Calculated properties

Within DFT-r2SCAN, hexagonal Zr6TiAs2 in P-62m is found to have an interband ε2 at 3 eV of 13 and an interband ε2 at 5 eV of 12. monoclinic Ce3OsI3 in P21/m was studied in r2SCAN+rVV10, where its E_f equals -1.1 eV atom⁻¹. Within DFT-r2SCAN, Hf2Ru3Ga2 in C2/m is found to have an interband ε2 at 3 eV of 18 and an interband ε2 at 5 eV of 12. Within r2SCAN+rVV10, NbSeI3 in C2/c is found to have an average net Bader charge per Nb atom of 1.52 e, an average net Bader charge per Se atom of -0.27 e and an average net Bader charge per I atom of -0.42 e. rhombohedral GdScO2 in R-3m was studied in DFT-r2SCAN, where its average net Bader charge per Gd atom equals 2.10 e, its average net Bader charge per Sc atom equals 0.82 e and its average net Bader charge per O atom equals -1.46 e. Within r2SCAN+rVV10, tetragonal Ba2PtUS6 in I4/m is found to have a DOS-weighted average of E − E_VBM over occupied U 5f states of -1.32 eV, a per-atom electron population of the occupied S(3p) states of 4.7 and a DOS-weighted average of E − E_VBM over occupied S 3p states of -2.37 eV. Y(SeO3)2 in P21/c was studied in DFT-HSE06, where its theoretical bandgap energy equals 1.4 eV. Within DFT-r2SCAN, orthorhombic ZrCoCu in Cmcm is found to have an interband ε2 at 0.5 eV of 79, an interband ε2 at 0.75 eV of 40, an interband ε2 at 1 eV of 34, an interband ε2 at 1.25 eV of 32, an interband ε2 at 1.5 eV of 33 and an interband ε2 at 2 eV of 29.